Calculated properties

intermetallic ScMgCu (P-62m); r²SCAN; spectral reflectance R(λ) at 450 nm: 53 %; spectral reflectance R(λ) at 550 nm: 64 %; spectral reflectance R(λ) at 633 nm: 68 %; spectral reflectance R(λ) at 650 nm: 69 %
η-carbide-type Ti3Cu3O; r²SCAN; spectral reflectance R(λ) at 450 nm: 49 %; spectral reflectance R(λ) at 550 nm: 50 %; spectral reflectance R(λ) at 633 nm: 54 %; spectral reflectance R(λ) at 650 nm: 55 %